Within PBEsol, trigonal TiWHfC3 (#156) is found to have an intrinsic resistivity at 300 K of 69 uOhm cm.
Within LDA, trigonal AlYN2 (#156) (biaxially strained by +3% in the (0001) plane) is found to have an electron band mass of 0.23 m_0.
rhombohedral Al4PAs3 (#160) was studied in PBEsol, where its lattice parameter along the a axis equals 3.979 angstrom, its c-axis length equals 39.00 angstrom, its density ρ equals 3.387 g/cm3 and its mean NN distance equals 2.423 angstrom.
Within rev-vdW-DF2, AgCuAl (F-43m) is found to have a volume of 17 Å3/atom.